formula & space group & system & method & remark & result \\
\hline
AlCuNi & Amm2 & - & r2SCAN & - & V/N 13.8 Å^3/atom \\
SeTe2 & P1 & biaxially strained by +1% in the (001) plane, cell otherwise fixed & rVV10 & - & energy difference ΔE with respect to the unstrained lattice 1.627 meV atom⁻¹; mean in-plane normal stress in the tension-positive convention 0.780 GPa \\
cubic manganese hexafluorozirconate & - & ε_biax = +1% in the (001) plane & HSE06+BSE & - & Eb^exc of the direct-exciton ground state 1.856 eV; index of refraction n at a wavelength of 589 nm accounting for electron-hole attraction 1.438 \\
ordered YIn1.5Ga1.5N4 & P3m1 & - & HSE06 & without LO-TO splitting & ω_max(Γ) 729 1/cm \\